Computed values

Within transition-state theory on rev-vdW-DF2//r²SCAN+rVV10, Mo(CO)6 adsorbed on a full inhibitor layer of aniline (bound by aniline + OH* → C6H6N* + H2O; 4.5 per nm²), less one molecule per cell, on amorphous Al₂O₃ film surface with an areal OH density of 7.2/nm² (1.11 nm² cell) (remark: not checked against measurements; one patch of a glass that a learned potential made; the slab has a lower form; with estimated vibrations) is found to have a log10[k_des,mol (s⁻¹)] at 150 °C of 12.8.
Mo(CO)6 adsorbed on β-phase Si₃N₄(0001) covered by 6.0 OH and 6.0 NH per nm² (1.50 nm² cell) was studied in transition-state theory on rev-vdW-DF2//r²SCAN+rVV10 (remark: not checked against measurements; the slab has a lower form), where its log10[k_des,mol (s⁻¹)] at 150 °C equals 12.6.
Within transition-state theory on r²SCAN+rVV10, bis(ethylbenzene)molybdenum adsorbed on a full inhibitor layer of butylphosphonic acid (bound by BuPO3H2 → PC4H10O3* + ½ H2; 5.4 per nm²) on bare W(110) (1.48 nm² cell) (remark: not checked against measurements; with estimated vibrations) is found to have a log10[k_des,mol (s⁻¹)] at 150 °C of 12.1.
ZrCl4 adsorbed on a full inhibitor layer of butanethiol (bound by BuSH → C4H9S* + ½ H2; 5.6 per nm²), less one molecule per cell, on pristine TiN(100) (1.78 nm² cell) was studied in transition-state theory on optB88-vdW//r²SCAN+rVV10 (remark: not checked against measurements; its electronic state is in doubt; the reference layer relaxed to a lower form; with estimated vibrations), where its log10[k_des,mol (s⁻¹)] at 150 °C equals 11.7 and its log10[k_des,mol (s⁻¹)] at 250 °C equals 12.6.
(2,4-dimethylpentadienyl)(ethylcyclopentadienyl)ruthenium adsorbed on a full inhibitor layer of (dimethylamino)trimethylsilane (bound by SiMe3(NMe2) + H* → SiC3H9* + C2H7N; 0.7 per nm²) on methyl-functionalized amorphous SiO₂ (model of SiOCH) with 2.8 Si-CH₃/nm² and 1.4 OH/nm² (1.45 nm² cell) was studied in transition-state theory on ωB97M-V//r²SCAN+rVV10 (remark: not checked against measurements; one patch of a glass that a learned potential made; the slab may have a lower form; with estimated vibrations), where its log10[k_des,mol (s⁻¹)] at 150 °C equals 10.7 and its log10[k_des,mol (s⁻¹)] at 250 °C equals 12.3.
Within transition-state theory on optB88-vdW//r²SCAN+rVV10, (dimethylamino)trimethylsilane adsorbed on fully H-covered 4H-SiC(0001) with one adatom on each top Si site (0.98 nm² cell) (remark: not checked against measurements; on the hexagonally stacked one of this polytype's two terraces) is found to have a log10[k_des,mol (s⁻¹)] at 150 °C of 10.9, a log10[k_des,mol (s⁻¹)] at 250 °C of 12.0 and a log10[k_des,mol (s⁻¹)] at 350 °C of 12.7.
Within transition-state theory on r²SCAN+rVV10, HfCl4 adsorbed on a full inhibitor layer of (dimethylamino)trimethylsilane (bound by SiMe3(NMe2) + H* → SiC3H9* + C2H7N; 2.5 per nm²) on amorphous Si₂N₂O slab bearing NH₂ (1.7 nm⁻²), OH (3.4 nm⁻²) and NH (3.4 nm⁻²) (1.18 nm² cell) (remark: not checked against measurements; one patch of a glass that a learned potential made; the slab has a lower form; with estimated vibrations) is found to have a log10[k_des,mol (s⁻¹)] at 150 °C of 12.6.
Tetrakis(dimethylamido)hafnium adsorbed on a full inhibitor layer of pyridine (bound by pyridine → C5H4N* + ½ H2; 4.6 per nm²), less one molecule per cell, on Mo(110) (clean surface) (1.54 nm² cell) was studied in transition-state theory on r²SCAN+rVV10 (remark: not checked against measurements; with estimated vibrations), where its log10[k_des,mol (s⁻¹)] at 150 °C equals 11.8.
Within transition-state theory on HSE06-D3(BJ)//r²SCAN+rVV10, a full inhibitor layer of pyridine (bound by pyridine → pyridine*) on hydroxylated monoclinic ZrO₂(-111) with 4.5 bridging OH nm⁻² (1.33 nm² cell, 3.8 molecules per nm²) (remark: r2SCAN+rVV10 missed its lab check on layers' densities and losses; this layer may not form) is found to have a log10[k_des,mol (s⁻¹)] at 150 °C of 5.7, a log10[k_des,mol (s⁻¹)] at 250 °C of 7.9, a log10[k_des,mol (s⁻¹)] at 350 °C of 9.3 and a log10[k_des,mol (s⁻¹)] at 450 °C of 10.4.
Within transition-state theory on r²SCAN+rVV10, an inhibitor layer of pyridine (bound by pyridine → pyridine*) on amorphous Ta₂O₅ film surface with an areal OH density of 4.7/nm² (1.27 nm² cell, 0.8 molecules per nm²) (remark: this method missed its lab check on layers' densities and losses; one patch of a glass that a learned potential made; the slab has a lower form) is found to have a log10[k_des,mol (s⁻¹)] at 150 °C of 0.8, a log10[k_des,mol (s⁻¹)] at 250 °C of 3.9, a log10[k_des,mol (s⁻¹)] at 350 °C of 6.0 and a log10[k_des,mol (s⁻¹)] at 450 °C of 7.5.
Tetrakis(tert-butoxo)hafnium adsorbed on a full inhibitor layer of aniline (bound by aniline → C6H6N* + ½ H2; 5.4 per nm²), less one molecule per cell, on Cu(111) (clean surface) (1.48 nm² cell) was studied in transition-state theory on optB88-vdW//r²SCAN+rVV10 (remark: not checked against measurements; with estimated vibrations), where its log10[k_des,mol (s⁻¹)] at 150 °C equals 8.2, its log10[k_des,mol (s⁻¹)] at 250 °C equals 10.6 and its log10[k_des,mol (s⁻¹)] at 350 °C equals 12.3.
Within transition-state theory on HSE06-D3(BJ)//r²SCAN+rVV10, H2 adsorbed on amorphous TiO₂ substrate (OH coverage 4.1 nm⁻²) on which Mo(CO)₆ has reacted to give surface-bound Mo(CO)₅ and free CO (1.46 nm² cell) (remark: not checked against measurements; one patch of a glass that a learned potential made) is found to have a log10[k_des,mol (s⁻¹)] at 150 °C of 12.4, a log10[k_des,mol (s⁻¹)] at 250 °C of 12.4, a log10[k_des,mol (s⁻¹)] at 350 °C of 12.4 and a log10[k_des,mol (s⁻¹)] at 450 °C of 12.4.
Within transition-state theory on rev-vdW-DF2//r²SCAN+rVV10, NH3 adsorbed on a full inhibitor layer of bis(dimethylamino)dimethylsilane (bound by SiMe2(NMe2)2 → SiC6H17N2* + ½ H2; 1.9 per nm²) on Ru(0001) (clean surface) (1.57 nm² cell) (remark: r2SCAN+rVV10 missed its lab check on layers' densities and losses; the reference surface relaxed to a lower form) is found to have a log10[k_des,mol (s⁻¹)] at 150 °C of 12.6.
B2H6 adsorbed on Si(110) at 1 ML H coverage (one H on every top-layer Si) (1.25 nm² cell) was studied in transition-state theory on optB88-vdW//r²SCAN+rVV10 (remark: not checked against measurements), where its log10[k_des,mol (s⁻¹)] at 150 °C equals 12.4, its log10[k_des,mol (s⁻¹)] at 250 °C equals 12.8, its log10[k_des,mol (s⁻¹)] at 350 °C equals 13.0 and its log10[k_des,mol (s⁻¹)] at 450 °C equals 13.1.
Tetrakis(ethylmethylamido)hafnium adsorbed on a full inhibitor layer of acetylacetone (enol) (bound by Hacac + OH* → C5H7O2* + H2O; 3.3 per nm²) on amorphous HfO2 with 6.7 OH per nm² (1.19 nm² cell) was studied in transition-state theory on optB88-vdW//r²SCAN+rVV10 (remark: not checked against measurements; crowded by its periodic images; one patch of a glass that a learned potential made; with estimated vibrations), where its log10[k_des,mol (s⁻¹)] at 150 °C equals 8.9, its log10[k_des,mol (s⁻¹)] at 250 °C equals 11.1 and its log10[k_des,mol (s⁻¹)] at 350 °C equals 12.6.
HfCl4 adsorbed on a full inhibitor layer of (dimethylamino)trimethylsilane (bound by SiMe3(NMe2) + H* → SiC3H9* + C2H7N; 3.4 per nm²), less one molecule per cell, on amorphous InGaZnO4 with 6.9 OH per nm² (1.16 nm² cell) was studied in transition-state theory on rev-vdW-DF2//r²SCAN+rVV10 (remark: not checked against measurements; it binds more strongly between the inhibitors; one patch of a glass that a learned potential made; the slab has a lower form; with estimated vibrations), where its log10[k_des,mol (s⁻¹)] at 150 °C equals 12.7.